trigonal RbAgIn2O4 [P-3m1], elements: metals / r2SCAN / formation energy of the most stable exchange antisite pair 1.39 eV
ScInTe2 [R-3m], elements: metals / r2SCAN+rVV10 / formation energy of the most stable exchange antisite pair 1.57 eV
rhombohedral Sr2PdSe [R-3m], elements: metals / r2SCAN / formation energy of the most stable exchange antisite pair 5.16 eV
CaBe2As2 [P-3m1], elements: metals / r2SCAN+rVV10 / formation energy of the most stable exchange antisite pair 4.02 eV
RbCuZrS3 [P21/m] / r2SCAN / formation energy of the most stable exchange antisite pair 2.01 eV
orthorhombic PtGa [Pnma], elements: metals / r2SCAN / formation energy of the most stable exchange antisite pair 2.81 eV
tetragonal Ni6Zn2C [P4/mmm] / r2SCAN / formation energy of the most stable exchange antisite pair 0.83 eV
InTaN2 [P63/mmc], elements: metals / r2SCAN / formation energy of the most stable exchange antisite pair 2.72 eV